When the Pt$_{\mathrm{i}}$ defect in GaAl$_{3}$P$_{4}$ (space group P-43m) (alloy with an ordered atomic arrangement) is calculated with r²SCAN with HSE06 band edges (remark: a lower state may be missing; such peaks were too low in GaN), the peak emission energy E$_{em}$ for electron capture at charge +1 (if radiative) is 1.37 eV.
We ran r²SCAN with HSE06 band edges on the Pd$_{\mathrm{i}}$ defect in ferroelectric lithium metatantalate (remark: a lower state may be missing; a charge may not be stable; the guest may have taken a host atom's site; such peaks were too low in GaN) and found that its peak emission energy E$_{em}$ for electron capture at charge +3 (if radiative) is 1.72 eV.
When a vanadium-for-In substitution in InAlP$_{2}$ (space group P-4m2) is calculated with r²SCAN with HSE06 band edges (remark: such peaks were too low in GaN; this method missed its lab check on levels), the luminescence peak if a centre of charge -1 captures a hole radiatively is 1.65 eV.
When the Au$_{\mathrm{Ga}}$ defect in luzonite-type Ga$_{3}$AlAs$_{4}$ (alloy with an ordered atomic arrangement) is calculated with r²SCAN with HSE06 band edges (remark: such peaks were too low in GaN), the luminescence peak if a centre of charge -2 captures a hole radiatively is 0.71 eV.